DFT results

V5Pt in Cmmm (on the lattice of V5Ni) was studied in SevenNet-0 (machine-learned potential) (remark: without LO-TO splitting), where its highest phonon wavenumber at q = 0 (without LO–TO splitting) equals 267 1/cm.